Simulation summary

P21/c MoO2(010) on F-43m InSb(100)
functional: r2SCAN+rVV10 with HSE06 band edges
remark: this method failed a lab check: a barrier's change between two metals on one substrate
electron Schottky barrier: 0.21 eV
hole Schottky barrier: -0.12 eV

1L-MoSSe (Se side down) contacted by Y (0001)
functional: r2SCAN+rVV10 with HSE06 band edges
remark: this method failed a lab check: a barrier's change between two contacts, against spectra
electron Schottky barrier: 0.655 eV
hole Schottky barrier: 1.292 eV

Zn(0001) on AlF3(10−10) (rhombohedral trifluoride structure)
functional: r2SCAN+rVV10 with HSE06 band edges
electron Schottky barrier: 2.04 eV

Ti3AlC2/ZnO (0001)
functional: r2SCAN with HSE06 band edges
remark: this method failed its lab check
electron Schottky barrier: -0.53 eV
hole Schottky barrier: 3.03 eV

As in place of Ge at the interface of NiGe(010) on Ge(001), 1.55×10¹⁴ per cm²
functional: hybrid DFT (HSE06)
remark: an idealized interface; the same calculation in r2SCAN failed its lab check
electron Schottky barrier height: 0.59 eV
hole Schottky barrier height: 0.16 eV

NiZn/c-BN (001)
functional: r2SCAN with HSE06 band edges
remark: this method failed its lab check
electron Schottky barrier: 3.69 eV
hole Schottky barrier: 2.09 eV

P4/mmm NbRu (101)/Aea2 Si2CN4 (100) stack
functional: r2SCAN+rVV10 with HSE06 band edges
remark: this method failed a lab check: a barrier's change between two metals on one substrate
electron Schottky barrier: 2.87 eV
hole Schottky barrier: 2.90 eV

ErSi/Si (111), with interfacial H
functional: r2SCAN with HSE06 band edges
remark: this method failed its lab check; 4f levels left out
electron Schottky barrier: 0.46 eV
hole Schottky barrier: 0.66 eV

YRh2/GaN (0001)
functional: r2SCAN with HSE06 band edges
remark: this method failed its lab check
electron Schottky barrier: 1.60 eV
hole Schottky barrier: 1.55 eV

YC2 on 3C-SiC(110)
functional: r2SCAN with HSE06 band edges
remark: this method failed its lab check
electron Schottky barrier: 0.94 eV
hole Schottky barrier: 1.29 eV

Ta(110) on SrO-ended SrTiO3(001) (cubic perovskite structure)
functional: r2SCAN+rVV10 with HSE06 band edges
remark: the interface didn't stay intact
electron Schottky barrier: -0.03 eV

SrVO3/GaN (10-10)
functional: r2SCAN with HSE06 band edges
remark: this method failed its lab check
electron Schottky barrier: 1.05 eV
hole Schottky barrier: 2.10 eV

ZrTe3/AlP (001)
functional: r2SCAN with HSE06 band edges
remark: this method failed its lab check
electron Schottky barrier: 0.55 eV
hole Schottky barrier: 1.70 eV

YPt3/GaP (100)
functional: r2SCAN with HSE06 band edges
remark: this method failed its lab check
electron Schottky barrier: 1.19 eV
hole Schottky barrier: 1.05 eV

P63/mmc ZrNi3 (10-11)/R-3m Th3N4 (0001) stack
functional: r2SCAN+rVV10 with HSE06 band edges
remark: this method failed a lab check: a barrier's change between two metals on one substrate
electron Schottky barrier: 0.57 eV
hole Schottky barrier: 1.66 eV

Cmcm TaB(010) on I41/amd ScPO4(110)
functional: r2SCAN+rVV10 with HSE06 band edges
remark: this method failed a lab check: a barrier's change between two metals on one substrate
electron Schottky barrier: 1.52 eV
hole Schottky barrier: 5.19 eV